When a Rb3K2AgSb2(11-20) slab [R-3m, rhombohedral] (9.1 Å thick film) is calculated with HSE, the computed energy gap is 0.45 eV.
When GaSiO3 [P-31m, trigonal] is calculated with SCAN+rVV10, the V/N is 11.4 Å^3/atom.